amorphous In-Ga-O with In:Ga = 3:1, In atom (bonded to 5 O; 3.66 Å from the defect) at an O vacancy holding one H (charge +1; as H on metal; the missing O was bonded to 1 In and 2 Ga; nearest metals Ga at 2.1 Å, In at 2.3 Å, Ga at 2.7 Å, Ga at 3.3 Å and In at 3.5 Å) by HSE06 on r2SCAN geometries (remark: such values missed their lab check, which had only other elements; a learned potential made the glass) -> C_Q(¹¹⁵In) 332 MHz
gas-phase reaction Ir(MeCp)(cod) → Ir(cyclo[CH2CH2CHCHCH2CHCHCH])(MeCp) + H, cod: 1,5-cyclooctadiene by a collision-limit estimate on r2SCAN-D4//PBE0-D3(BJ) with Lindemann falloff (remark: not checked against measurements) -> log k upper limit (base 10, k in s⁻¹) at 300 °C and 100 Pa N2 -15.6
zinc-blende gallium antimonide (space group F-43m), substitutional Si on the Ga site, charge state +1 by HSE06 (partly with r2SCAN force constants) + T-matrix (remark: not checked against measurements; the defect's scattering is probably a little low; a weak resonance can come from the cell's size) -> phonon frequency at the scattering resonance 2.8 THz
α-cristobalite SiO2(101) with 4.9 single Si-OH groups per nm², reaction O-Hf(OiPr)3* + H2O → O-Hf(OH)(OiPr)2* + iPrOH (co-reactant's ligand exchange; following O-H* + Hf(OiPr)4 → O-Hf(OiPr)3* + iPrOH; the grafted Hf is bonded to one O and one OH of the surface), surface supercell of 1.63 nm² by transition-state theory on r2SCAN+rVV10 (remark: this method missed its lab check on barriers; the products lie above the transition state; the reference surface relaxed to a lower form) -> base-10 logarithm of the rate constant (s⁻¹) at 100 °C, with the adsorbed state as the initial state 8.0, base-10 logarithm of the rate constant (s⁻¹) at 200 °C, with the adsorbed state as the initial state 9.0, base-10 logarithm of the rate constant (s⁻¹) at 300 °C, with the adsorbed state as the initial state 9.6, base-10 logarithm of the rate constant (s⁻¹) at 400 °C, with the adsorbed state as the initial state 10.1
gaseous RuS2⁻, quartet, anion of: ruthenium disulfide by r2SCAN-D4//ωB97X-D3(BJ) (remark: a ground state's spin is unsure) -> doublet–quartet electronic energy gap (E_D − E_Q) 0.19 eV
ZB indium phosphide, interstitial Si atom, growth conditions chosen to minimise the dopant's formation energy, Si chemical potential 0 eV referenced to the element by r2SCAN+rVV10 with HSE06 band edges (remark: a lower state may be missing; an unsure finite-size correction; not checked against measurements) -> formation energy at the VBM for charge state +4 1.48 eV
Ga-doped wurtzite Al0.75Sc0.25N with Ga on 8.33% of cation sites, (0001) film, +2% biaxial strain, Al32Sc12Ga4N48 SQS cell, homogeneous polarization switching via the h-BN-like structure by r2SCAN -> P_s = ΔP/2 along the c axis 106.5 μC cm⁻²
surface reaction CHCCHCCCHCO_ads → CHCCHCCCH_ads + CO_ads over Ru(10-11) by harmonic transition-state theory on optB88-vdW//rev-vdW-DF2 (remark: the same calculation in rev-vdW-DF2 missed its lab check on barriers) -> 200 °C forward rate constant, log10(k/s⁻¹) 3.4, 300 °C forward rate constant, log10(k/s⁻¹) 5.2, 400 °C forward rate constant, log10(k/s⁻¹) 6.4, log10 of the site-normalized backward rate constant in s⁻¹ at unit coverages, 300 °C 0.4
bare amorphous InGaZnO4, O atom (in ClMoO2; bonded to Mo) of reacted MoO2Cl2 (split into ClMoO2 (on Ga and O) and Cl (on Zn)), coverage 0.86 per nm² by r2SCAN on r2SCAN+rVV10 geometries (remark: one small patch, and a learned potential made the glass; other products may be lower; less sure, as electrons probably drifted into a level that the hole pulls down) -> Bader charge on O in the core-hole state, including the charge of the hole -0.46 e, number of electrons gained by the adsorbate on core-hole formation from Bader analysis, which overestimates the charge transfer 0.40
hybrid organosilica glass (SiCOH) with CH2 substituted for one in four bridging oxygens (simulation cell Si32C16O48H32), reaction Si-O + HBr → Si-Br + H-O of one molecule with one Si-O bond, one typical bond, r = 1.62 Å, θ(Si–O–Si) = 136°, nearest neighbors of attacked Si: 4 O, of leaving O: 2 Si by PBE0-D3(BJ) on r2SCAN+rVV10 geometries (remark: the glass is a bond-switching model) -> calculated zone-centre energy gap of the cell prior to the molecule's arrival 7.17 eV, calculated reactant-state energy gap of the cell at the Gamma point (molecule alongside) 7.22 eV
Sn segregated at the Σ9 (221)[1-10] symmetric tilt grain boundary in bcc Mo, 1 solute atom per 0.89 nm² by r2SCAN (remark: not checked against measurements) -> FS segregation energy with the solute in its most stable site on either fracture surface, substitutional site in bulk Mo as zero (negative = bound) -2.84 eV
reactant complex (RC) of Al(CH3)3(g) + cyclo[OSiH2OSiH2OSiH2OSiH2](g) → Al(OSiH2OSiH2OSiH2OSiH2CH3)(CH3)2(g), singlet; second reactant: a molecular model of a siloxane ring of four Si; surface modeled: silica by ωB97X-D3(BJ) -> Al–C distance (bond broken in the reaction) 1.97 Å, Al-C Mayer bond order (bond broken by the reaction) 1.04, Si–O distance (bond broken in the reaction) 1.68 Å, Si-O Mayer bond order (bond broken by the reaction) 0.94, aluminum–oxygen distance for the bond that the reaction forms 2.04 Å, bond order (Mayer) of the Al–O bond formed on going from reactants to products 0.35
zinc telluride (space group F-43m), 1/2[1-10](110) slip by PBEsol on r2SCAN geometries (remark: not checked against measurements) -> unstable SFE with out-of-plane relaxation only 869 mJ/m²
amorphous AlN network, reaction Al-N + NH3 → Al-NH2 + H-N of one molecule with one Al-N bond, for a single typical 1.84 Å bond, target Al 4-fold coordinated by N, leaving N 4-fold by Al at 85°, 126° and 129° to the bond by rev-vdW-DF2 on r2SCAN+rVV10 geometries (remark: barely checked against measurements; a learned potential made the glass; other bonds change too; probably about 0.2 eV too low, to judge by coupled cluster on molecules; the search is unsure in glasses with a metal; the attacked bond doesn't fully break) -> E_TS − E(lowest state of the molecule beside the bond) 0.70 eV
second intermediate in the aqueous cleavage of the Si-N bond of Si(NH2)3-NHCH3 (a cluster model of SiCN) by acid hydrolysis with H3O⁺, 3 further explicit waters, etchant at 1 mol/L, associative path; at this point: adduct by B3LYP-D4/C-PCM -> silicon–nitrogen separation along the bond to the leaving group 1.984 Å, Si–O distance to the incoming group 1.660 Å, angle of the new bond relative to the bond to the leaving group 87 °
EtOH adsorbed on TiN(111), with a full layer of O in the places of the next N, and H on one O in three, 1.08 intact molecules per nm² by r2SCAN+rVV10 (remark: not checked against measurements; an idealized termination) -> adsorption energy (negative if bound) -0.79 eV
amorphous In-Ga-Zn oxide (In:Ga:Zn = 5:1:3), O atom (bonded to 3 In and 1 Zn; 2.62 Å from the defect) at an O vacancy (charge 0; the missing O was bonded to 2 In, 1 Ga and 1 Zn; nearest metals Ga at 1.7 Å, Zn at 1.7 Å, In at 2.5 Å, In at 3.0 Å and Ga at 3.5 Å) by r2SCAN (remark: not checked against measurements; a learned potential made the glass; with the core hole its sign may differ) -> initial-state O 1s core-level shift (CLS) from the mean O binding energy in the defect-free film 0.33 eV, ΔE_B(O 1s, initial state) with respect to the same site in the defect-free cell 0.10 eV
face-centered cubic iridium, v_Ir-mediated Si_Ir diffusion, path: the lowest for long-range travel by PBEsol (remark: this method missed its lab check) -> migration barrier at a hydrostatic volumetric strain of -1.5% 1.950 eV, migration barrier at a hydrostatic volumetric strain of +1.5% 1.759 eV, activation energy for migration in the most favorable orientation, (111) biaxial strain of -2% 1.841 eV, activation energy for migration in the most favorable orientation, (111) biaxial strain of +2% 1.534 eV, migration energy at -1% strain under uniaxial stress along [100], most favorable orientation 1.848 eV, migration energy at +1% strain under uniaxial stress along [100], most favorable orientation 1.751 eV
lanthanum- and cerium-doped Pca2_1 ZrO2 with the two dopants on 12.5% and 6.25% of the cation sites respectively and 3.12% of the O sites vacant for charge compensation, zero external stress, random alloy modelled by one Zr26La4Ce2O62 SQS by HSE06 (remark: the polar phase is strongly distorted) -> average low-frequency dielectric constant at constant strain 29.9, static relative permittivity ε_r along the long axis a at constant strain 25.0, static relative permittivity ε_r along the b axis at constant strain 29.8, static dielectric constant along the polar c axis at fixed strain 35.1
amorphous In-Ga-Zn oxide (In:Ga:Zn = 1:1:4), Zn atom (bonded to 4 O; 2.59 Å from the defect) at interstitial H (charge +1; as a hydroxyl; nearest metals Zn at 2.3 Å, Zn at 2.4 Å, Zn at 2.4 Å, Zn at 2.6 Å and Zn at 2.7 Å) by r2SCAN (remark: such values missed their lab check; a learned potential made the glass; includes a lasting rearrangement of the glass) -> zinc-67 quadrupolar coupling C_Q 27.3 MHz, EFG tensor asymmetry 0.13
tetragonal (P42/nmc) phase of ZrO2 doped with Lu on 6.25% of cation sites, with 1.56% of the O sites vacant for charge compensation, ε_xx = ε_yy = -2% referred to the polar phase's (111) plane, this phase's own lowest-energy orientation, one SQS realization, Zr30Lu2O63 by LDA (remark: the same calculation in r2SCAN+rVV10 missed its lab check) -> average low-frequency dielectric constant at constant strain 35.5, static κ normal to the film at fixed strain, fourfold axis about 55° off the film normal 42.7, lowest principal static κ at fixed strain 22.7, intermediate principal static dielectric constant at constant strain 33.3, largest principal static dielectric constant at fixed strain 50.5
OH-terminated amorphous TiO2 (4.1 OH nm⁻²), HfCl4 adsorbed on a full inhibitor layer of acetylacetone (enol) (bound by Hacac + OH* → C5H7O2* + H2O; 2.0 per nm²), less one molecule per cell,, supercell area of 1.46 nm² by optB88-vdW//r2SCAN+rVV10 (remark: not checked against measurements; a better pose may have been missed; one patch of a glass that a learned potential made) -> molecular adsorption energy (negative if bound) -1.64 eV
wurtzite GaN with Zn on 16.7% of the cation sites and Nb on 8.33% of the cation sites, stress-free, one quasi-random Ga36Zn8Nb4N48 cell by HSE06 (remark: not checked against measurements) -> static dielectric tensor component ε_11 = ε_22 at constant strain (3 ∥ c) 10.59, static dielectric tensor component ε_33 at fixed strain 12.06
electron-induced dipolar dissociation of gaseous SiH(NH2) into H⁻ and Si(NH2)⁺ by PBE0-D3(BJ)//ωB97X-D3(BJ) (remark: not checked against measurements) -> thermodynamic energy threshold E_thr at 0 K 9.42 eV